According to MS-B86bl, the tetragonal HfZrTi2N4 (110) surface [P4mm] (film 6.6 angstroms in thickness) has a N(E) within ~0.2 eV of EF of 0.341 states/eV per atom.
According to r²SCAN, MoRuGe4 [P21/m] has a minimum interatomic distance of 2.529 Å.
According to r²SCAN, cubic Ta2MnFe [Fm-3m] has a magnetization M of 0.26 μB per atom.
At the r²SCAN level, the orthorhombic SnPtO4 (100) surface [Cmmm] (film 6.5 angstroms in thickness) shows an average nearest-neighbor distance ⟨dNN⟩ of 1.969 Å, a slab thickness between the outermost nuclei of 5.856 Å and a minimum interatomic distance of 1.933 Å.
According to optB88-vdW, monoclinic K2CdCl4 [C2/m] has a theoretical band-gap energy of 3.56 eV.
According to r²SCAN, a neutral phosphorus monovacancy (site 3 of 4) in rhombohedral CdAl4P4Se [R3m] (40-site supercell, all Δμ = 0 relative to the elemental phases) has an E_form of 4.58 eV.
At the HSE level, the chalcopyrite CdSnSb2 (110) surface (film 18.4 angstroms in thickness) shows a theoretical band-gap energy of 0.63 eV.
At the PET-OMat-S (machine-learned potential) level, tetragonal SrSe3 [P-421m] shows an elastic stiffness constant C44 of 17.62 GPa, a highest Γ-point phonon frequency of the simulation cell of 241.6 cm-1, a Hill-averaged Poisson ratio of 0.260, a polycrystalline longitudinal sound velocity of 3.395 km s⁻¹, a vt (polycrystal) of 1.933 km s⁻¹ and a θD^el of 214.1 K.
According to DFT-LDA, a neutral selenium monovacancy (site 1 of 4) in trigonal TaPt2S2Se4 [P3m1] (36-atom simulation cell) has a N(E) within ~0.4 eV of EF of 0.350 states/eV per atom.
According to DFT-LDA, a neutral vanadium monovacancy (8-fold site) in orthorhombic trivanadium heptoxide (V3O7) [Pmmn] (40-atom simulation cell) has a net magnetic moment of the simulation cell (spin only) of 1 Bohr magnetons and a maximum local spin moment of 0.654 Bohr magnetons.
At the GGA-PBEsol level, the orthorhombic Nb8Fe (010) surface [Fmmm] (film 19.4 angstroms in thickness) shows a surface energy of 2.55 J/m^2.
At the r²SCAN level, oxygen-site bromine (site 1 of 2) in monoclinic nickel metaborate (NiB2O4) [C2/c] (doped with 6.25% bromine) (remark: not the ground state) shows a lattice parameter along the a axis of 10.35 Å, a b lattice parameter of 5.679 Å, a c of 4.693 Å, a mean dopant–neighbour distance over the 2 closest atoms of 2.199 Å and a change in average atomic volume of 16.26 %.